[HSE03] NbIrAgPt (#47), at the lattice parameters of NbIrRhPt: calculated band gap = 0.00 eV
[PBEsol] TaMo3 (#225): formation enthalpy = -0.12 eV per atom
[PBEsol] IrNiCu (#107): lowest zone-centre optic mode frequency (negative when imaginary) = 142.8 cm-1
[HSE06] ZnCd4S2Te3 (#160): calculated band gap = 0.94 eV